When the reaction O-GaEt2* + H → O-GaEt(CH2CH2)* + H2 (hydrogen abstraction by a radical; following O-H* + GaEt3 → O-GaEt2* + C2H6; the grafted Ga is bonded to one O and one OH of the surface) on α-cristobalite SiO2(101) with 4.9 single silanols per nm² (1.63 nm² cell) is calculated with transition-state theory on RPBE//r2SCAN+rVV10 (remark: not checked against measurements), the log10 of the rate of crossing the barrier in s⁻¹ (from the gas at 1 Torr, per free site, 100 °C) is 4.7, the log10 of the rate of crossing the barrier in s⁻¹ (from the gas at 1 Torr, per free site, 200 °C) is 4.9, the log10 of the rate of crossing the barrier in s⁻¹ (from the gas at 1 Torr, per free site, 300 °C) is 5.1 and the log10 of the rate of crossing the barrier in s⁻¹ (from the gas at 1 Torr, per free site, 400 °C) is 5.2.
We ran HSE06-D3(BJ)//r2SCAN+rVV10 on the reaction SiH3* → SiH2* + H* (decomposition of an adsorbed fragment; the group's H moves to a surface Si atom that is three or more bonds from its site) at the two atoms of one dimer (Si-SiH3 and Si-H) on Si(001)-2×1 surface with a single subsurface Ge atom beneath the reactive site, otherwise clean (2.36 nm² cell) (remark: not checked against measurements; a bare dimer is flat rather than buckled in some state) and found that its reaction energy is 0.61 eV and its reaction energy (to the product, at the best site found) is -0.89 eV.
When the reaction In* + 3 F* + CH3SH(g) → In vacancy + InF2(SCH3)(g) + HF(g) at a top In atom (originally bonded to 6 F) on InF<sub>3</sub>(01-12) surface (1.17 nm² cell) is calculated with r2SCAN+rVV10 (remark: this method missed its lab check on which materials etch), the overall reaction energy per atom removed is 4.57 eV.
When Ge on Ga's site next to a vacancy of N in wurtzite GaN [P63mc] (charge +1, spin 1/2, about C3v symmetry, nucleus: Ga with 4 N at 1.94 to 1.97 Å, 3.18 Å from the atom with the most spin, mean of 6 alike) is calculated with r2SCAN on HSE06 geometries (remark: the isotropic part lacks core polarization; in a test radical the isotropic part was over 25% off the all-electron value), the isotropic ⁶⁹Ga hyperfine coupling a is -9.58 MHz and the axial ⁶⁹Ga hyperfine coupling b (A∥ = a + 2b) is -0.45 MHz.
When an interstitial H atom complexed with an interstitial H atom in HfO<sub>2</sub> [#29] (charge -2, C1 symmetry, local vibrational mode: the highest of 6) is calculated with r2SCAN meta-GGA, the share of the mode's kinetic energy (on the defect's H with the shorter distance to its nearest Hf) is 0.95 and the share of the mode's kinetic energy (on the defect's H with the longer distance to its nearest Hf) is 0.04.
When antisite Si on the C sublattice complexed with an interstitial F atom in 4H-SiC (on the quasi-cubic site of C, net spin 1 μB at charge +2 and 0 μB at charge +1, in a metastable form at charge +2) is calculated with HSE06 hybrid DFT (remark: one charge is never the lowest (negative U); such values missed their lab check), the emission width at 0 K (electron capture at charge +2) is 0.37 eV.
We ran PBEsol ΔSCF on r2SCAN+rVV10 geometries on a surface In atom (bonded to 3 As, and to Cl of the adsorbate; 0.5 Å below the adsorbate-free surface's top heavy atom) beside intact adsorbed MoO2Cl2 on bare (110) face of In<sub>0.5</sub>Ga<sub>0.5</sub>As (coverage 0.69 per nm²) (remark: its lab check passed, but had no case like this; the alloy is an ordered stand-in) and found that its core-level In 3d5/2 binding-energy shift (relative to the substrate's own line) is 0.16 eV.
When an H atom (of a hydroxyl; nearest O at 1.007 and 1.57 Å; its O has In at 2.26 Å (which has 6 O), In at 2.30 Å (5 O), In at 2.33 Å (6 O)) at interstitial H (charge +1; as a hydroxyl; nearest metals In at 2.6 Å, In at 2.7 Å, In at 2.8 Å, In at 2.9 Å and In at 3.0 Å) in amorphous In-Zn oxide (In:Zn = 5:1) is calculated with r2SCAN meta-GGA (remark: such values missed their lab check, which had only other elements; a learned potential made the glass), the quadrupole coupling C_Q of ²H is 0.177 MHz and the field-gradient asymmetry η is 0.03.
We ran r2SCAN ΔSCF on r2SCAN+rVV10 geometries on a C atom (in CH3; bonded to 3 H, and to Ru of the surface) of the adsorbed product of the step InMe3 → InMe2* + Me* on (2×2)-O/Ru(0001) (0.25 ML, hcp hollow) (coverage 0.99 per nm²) (remark: its lab check passed, but had no case like this; the product may have lower forms) and found that its core-level C 1s binding energy (from the Fermi level, calibrated to one measured line) is 283.15 eV.
When a Ga-on-Ge substitution complexed with an interstitial H atom in rutile GeO<sub>2</sub> [#136] (charge 0, atom: Ga with 6 O at 1.88 to 2.06 Å, part of the defect) is calculated with r2SCAN ΔSCF (remark: such values missed their lab check, which had only other elements), the core-level Ga 2p binding-energy shift (relative to Ga on Ge's site at charge -1) is 0.62 eV, the initial-state part of the Ga 2p shift (relative to Ga on Ge's site at charge -1) is 0.63 eV and the final-state (screening) part of the Ga 2p shift (relative to Ga on Ge's site at charge -1) is -0.01 eV.
We ran PBEsol on r2SCAN geometries on Cr on Ta's site in TaN [P-62m] (the lowest of the inequivalent sites, rich limits set by the pure elements or spontaneous vacancies, ignoring other compounds) (remark: not checked against measurements; may not be converged with the cell's size) and found that its solution energy (Ta-rich, Cr from bulk Cr) is 1.84 eV and its solution energy (N-rich, Cr from bulk Cr) is -0.85 eV.
When the Cl-N pair (Cl on Mo's site and interstitial N) in Mo [Im-3m] (108-site supercell, 3.79 Å apart, sharing no host neighbours, N beside 6 Mo) is calculated with r2SCAN meta-GGA (remark: not checked against measurements; the interaction reaches far, so further shells and periodic images may matter), the binding energy (positive if they attract) is 0.316 eV.
We ran DFT-LDA on ZrO<sub>2</sub>:(Ba,Mo) in the polar Pca2₁ phase, on 3.12% and 3.12% of cation sites respectively (stress-free, one quasi-random Zr30BaMoO64 cell, single domain, axis 1 the long one and 3 along the polarization as counted from fluorite) (remark: not checked against measurements) and found that its piezoelectric constant e33 is -2.16 C/m², its piezoelectric constant e31 is -1.94 C/m², its piezoelectric constant e32 is -1.77 C/m², its piezoelectric constant e15 is -0.20 C/m² and its piezoelectric constant e24 is 0.90 C/m².
When the band of the Hf-Cl stretch of Cl bonded to Hf (2 modes per cell) at the reacting site after the step O-H* + HfCl4 → O-HfCl3* + HCl on (001) facet of monoclinic ZrO<sub>2</sub> hydroxylated to 7.5 bridging OH sites per nm² (1.1 nm² cell) is calculated with r2SCAN+rVV10 (remark: not checked against measurements; the product may have lower forms; less sure, as it couples to atoms that were held), the infrared intensity (per cell, field normal to the surface) is 22 km/mol.
We ran BEEF-vdW on rescaled rev-vdW-DF2 geometries on interstitially dissolved N in the subsurface region of NiSi(010) terminated by Ni and Si (axes b < a < c, the most weakly bound atom of an adsorbed layer of 10.4 N atoms/nm² (6 per cell), with the others left on the surface, most stable site up to 2.15 Å deep) (remark: the same calculation in rev-vdW-DF2 missed its lab check on pure metals; a host atom moved far off its site; metastable, as a structure with a displaced host atom lies lower) and found that its energy relative to N on the surface is 0.83 eV.
We ran ωB97X-D3(BJ) on an intermediate in the gas-phase formation of InH<sub>2</sub>(CH<sub>3</sub>) and BH<sub>2</sub>CH<sub>3</sub> from InH(CH<sub>3</sub>)<sub>2</sub> and BH<sub>3</sub> via ligand exchange (singlet, with both the old and the new bonds) and found that its In-C distance (bond that the reaction breaks) is 2.51 Å, its In-C Mayer bond order (bond that the reaction breaks) is 0.25, its B-H distance (bond that the reaction breaks) is 1.32 Å, its B-H Mayer bond order (bond that the reaction breaks) is 0.56, its In-H distance (bond that the reaction forms) is 1.90 Å and its In-H Mayer bond order (bond that the reaction forms) is 0.38.